First-principles data

Formula & System & Theory & Remark & Shortest Ga_ads–O_surf bond distance [Å] & Largest Δd(Ga-C) on adsorption [Å] \\
\hline
GaMe3 adsorbed on hydroxylated hexagonal La2O3(0001), with 10.0 OH per nm² & non-dissociative adsorption, θ = 0.83 nm⁻² & r2SCAN+rVV10 & one of several forms of this termination; the surface is metastable, as it has a lower form; a bond of the surface opens & 1.99 & 0.042 \\